First-principles data

## SiH3CH3 adsorbed on Co/Si-terminated CoSi(100) precovered with 6.8 CH3 per nm², 1.17 nm² cell
rev-vdW-DF2 results
minimum adsorbate–surface Si–Co distance: 2.25 Å
shortest bond between an Si atom of the adsorbate and an Si atom of the surface: 2.52 Å
minimum adsorbate–surface H–Co distance: 1.52 Å
minimum adsorbate–surface H–Si distance: 1.77 Å
intra-adsorbate C–H bond length: 1.10 Å
intra-adsorbate C–Si bond length: 1.88 Å